Computed values

With DFT (r2SCAN), we obtain for the (001) face of Re₂Mo₄SrSe₈ (P1̄, triclinic) a surface energy σ of 0.46 J/m^2.
With DFT (r2SCAN), we obtain for the (11-1) surface of TiGeO4 (P2/c) a surface energy σ of 0.99 J/m^2.
Calculations on the (100) face of CsGe (P4̄3n, cubic) with DFT (r2SCAN) yield a surface energy σ of 0.21 J/m^2.
With DFT (r2SCAN), we obtain for the (101̄2) face of MoCoN₂ (P6₃/mmc, hexagonal) (remark: perhaps lowered by a distortion) a surface energy σ of 2.35 J/m^2.
With DFT (r2SCAN), we obtain for the (121) face of MoKO₃ (Cmmm, orthorhombic) a surface energy σ of 0.36 J/m^2.
With DFT (r2SCAN), we obtain for the (101̄3) face of Mo₃Mg₂O₈ (P6₃mc, hexagonal) (remark: may be polar) a surface energy σ of 1.46 J/m^2.
Calculations on the (110) face of ordered OsAs₀.₅P₁.₅ (Pm, monoclinic) with r2SCAN+rVV10 (remark: may be polar) yield a surface energy σ of 1.97 J/m^2.
Calculations on the (211) face of ordered InAs₀.₅P₀.₅ (I4̄2d, tetragonal) with DFT (r2SCAN) yield a surface energy σ of 0.76 J/m^2.
Calculations on the (132) face of InCuCo₂Hf₃Sb₂ (Imm2, orthorhombic) (NSP calculation) with DFT (r2SCAN) (remark: may be polar) yield a surface energy σ of 1.91 J/m^2.
Calculations on the (011) surface of Li4Sc3Zr7Ir8Cu3Sn6Sb4 (Pm) with DFT (r2SCAN) (remark: perhaps lowered by a distortion) yield a surface energy σ of 1.68 J/m^2.
Calculations on the (12̄1) face of Al₅Si₁₈C₂₀PN₄ (P1, triclinic) with DFT (r2SCAN) (remark: may be polar) yield a surface energy σ of 3.40 J/m^2.
With DFT (r2SCAN), we obtain for the (010) face of BeZnS₂ (Pna2₁, orthorhombic) a surface energy σ of 0.55 J/m^2.
With DFT (r2SCAN), we obtain for the (11-9) surface of Hg2CdZnS4 (Cm) a surface energy σ of 0.35 J/m^2.
With r2SCAN+rVV10, we obtain for the (001) face of Ca₃SrLiNaRb₂I₁₂ (C2, monoclinic) a surface energy σ of 0.08 J/m^2.
With DFT (r2SCAN), we obtain for the (211) face of AuCa₃N (Pm3̄m, cubic) a surface energy σ of 0.84 J/m^2.
Calculations on the (111) surface of Ag3Ge5As4P2 (I-42m) with DFT (r2SCAN) (remark: may be polar) yield a surface energy σ of 0.81 J/m^2.
Calculations on the (11-1) surface of Sc2CrZrGe4Se12 (C2) with r2SCAN+rVV10 yield a surface energy σ of 0.37 J/m^2.
Calculations on the (105) face of Hg₂Ti (I4/mmm, tetragonal) with DFT (r2SCAN) yield a surface energy σ of 0.87 J/m^2.
With r2SCAN+rVV10, we obtain for the (110) face of Be₃CdTe₄ (Pmn2₁, orthorhombic) a surface energy σ of 0.44 J/m^2.
Calculations on the (001) surface of NaLiCa2Lu2Si2O8F4 (I41/acd) with DFT (r2SCAN) yield a surface energy σ of 0.98 J/m^2.
Calculations on the (011) face of Ta₃ZnBa₃KN₈ (P2₁/c, monoclinic) with DFT (r2SCAN) yield a surface energy σ of 1.11 J/m^2.
With DFT (r2SCAN), we obtain for the (130) surface of In14WN16 (Pmn21) a surface energy σ of 1.39 J/m^2.
Calculations on the (11-20) surface of BaF2 (P-62m) with DFT (r2SCAN) yield a surface energy σ of 0.53 J/m^2. In experiments on BaF2 (fluorite, Fm-3m), the surface energy is 0.28 J/m² (controlled cleavage).
With DFT (r2SCAN), we obtain for the (10-11) surface of Sm2SnSb (R-3m) a surface energy σ of 0.82 J/m^2.
Calculations on the (110) surface of SnS2 (Imma) with r2SCAN+rVV10 yield a surface energy σ of 0.25 J/m^2.
Calculations on the (101) face of Ga₂Pd₂Ca (Fddd, orthorhombic) with DFT (r2SCAN) yield a surface energy σ of 0.83 J/m^2.
With DFT (PBEsol), we obtain for the (001) face of Ga₂₄Au₉La₄ (C2/m, monoclinic) a surface energy σ of 0.78 J/m^2.
With DFT (r2SCAN), we obtain for the (10-11) surface of Zr3GeC2 (P63/mmc) a surface energy σ of 2.08 J/m^2.
Calculations on the (202̄1) face of Cu₂Ni₃Sc (P6₃mc, hexagonal) (NSP calculation) with DFT (r2SCAN) yield a surface energy σ of 2.01 J/m^2.
Calculations on the (0001) face of PbSb2O6-type strontium metaantimonate (P3̄1m, trigonal) with r2SCAN+rVV10 yield a surface energy σ of 1.06 J/m^2.
Calculations on the (0001) surface of Ag2Ta6N5 (P-3m1) with DFT-LDA yield a surface energy σ of 1.33 J/m^2.
With DFT (r2SCAN), we obtain for the (11-1) surface of SnSi9 (C2/m) a surface energy σ of 1.38 J/m^2.